Computed values

1. B4Hf2HgNb (P-6m2): DFT-r2SCAN energy of formation -0.76 eV per atom
2. SiO2 (R32), temperature: 600: Boltzmann equation in r2SCAN mean lattice thermal conductivity in r2SCAN at 600 K 2.4 W/(m K), lattice thermal conductivity in its worst direction at 600 K by the Boltzmann equation in r2SCAN 1.71 W/(m K), ratio of the best direction's lattice thermal conductivity to the worst's at 600 K by the Boltzmann equation in r2SCAN 2.27, mean width of the phonons, as a share of their frequency, at 600 K by the Boltzmann equation in r2SCAN 6.90 %, share of the lattice thermal conductivity that is tunnelling between modes at 600 K by the Boltzmann equation in r2SCAN 28.00 %
3. As2Ba4Pd (I-42d), temperature: 300: Boltzmann equation in r2SCAN+rVV10 mean lattice thermal conductivity at 300 K by the Boltzmann equation in r2SCAN 0.97 W/(m K), lattice thermal conductivity in its worst direction at 300 K by the Boltzmann equation in r2SCAN 0.91 W/(m K), ratio of the best direction's lattice thermal conductivity to the worst's at 300 K by the Boltzmann equation in r2SCAN 1.21, mean width of the phonons, as a share of their frequency, at 300 K by the Boltzmann equation in r2SCAN 2.49 %, share of the lattice thermal conductivity that is tunnelling between modes at 300 K by the Boltzmann equation in r2SCAN 16.83 %
4. CuF4V (P21/c): DFT-r2SCAN net moment 0.33 μB per atom
5. AgScTe2 (P3m1): r2SCAN+rVV10 energy of formation -0.88 eV per atom
6. Cr3Fe3N16W8 (R-3m): DFT-r2SCAN energy of formation -0.57 eV per atom
7. yttrium borate (R-3c): DFT-r2SCAN density 4.13 g/cm³, energy above competing phases 32 meV/atom, cohesive energy 7.11 eV/atom
8. S5Sc4SiZr2 (C2/m): DFT-r2SCAN width of the hyperbolic range of photon energy 0.00 eV, chroma C* 13, lightness L* 66, redness a* 13, yellowness b* 1, least plasma energy over polarisations 2.26 eV
9. BaLa2O7W (P21/c): r2SCAN+rVV10 bulk modulus 113 GPa
10. InSiAs (Imm2): r2SCAN+rVV10 energy of formation -0.15 eV per atom
11. Na3SnBi2 (Fmmm): r2SCAN+rVV10 density 6.11 g/cm³, energy above competing phases 26 meV/atom, cohesive energy 2.33 eV/atom, states at Fermi level 0.26 per eV per atom
12. Be2ClF7 (Cc), (001) surface: r2SCAN+rVV10 surface energy 0.47 J/m²
13. C3HfNNb2Ta (P4/mmm): linear response in r2SCAN electron-phonon coupling λ 1.16
14. B2HgO5Sr (P-1): DFT-r2SCAN shear modulus 23 GPa, Young's modulus 60 GPa
15. CsLaSiO4 (Pnma): DFT-r2SCAN energy of formation -3.07 eV per atom
16. ZnMnMo3O8 (P63mc): r2SCAN+U shear modulus 60 GPa, Young's modulus 162 GPa